Within r²SCAN on HSE06 geometries, Te on O's site in monoclinic HfO2 in P21/c (charge +1, spin 1/2, on the O site with 3 Hf at a mean 2.08 Å, about C1 symmetry, nucleus: O with 3 Hf at 2.09 to 2.34 Å, 2.43 Å from the atom with the most spin) (remark: this charge is never the stable one; in a test radical the isotropic part was over 25% off the all-electron value) is found to have an a_iso(¹⁷O) of -55.1 MHz and a ¹⁷O anisotropic hfi parameter (A∥ − a)/2 of -22.5 MHz.
The zinc-zinc pair (Zn_Al–Zn_Al) in corundum (aluminum oxide) (charge -1, spin 1/2, about C1 symmetry, nucleus: O with 3 Al at 1.82 to 1.93 Å and 1 Zn at 1.92 Å, 3.91 Å from the atom with the most spin) was studied in PBEsol on HSE06 geometries (remark: HSE06, which gave the structure, may spread the hole too far), where its a_iso(¹⁷O) equals -9.36 MHz, its ¹⁷O anisotropic hfi parameter (A∥ − a)/2 equals -10.1 MHz, its C_Q(¹⁷O) equals 2.39 MHz and its Voronoi spin population of the atom equals 0.061 electrons.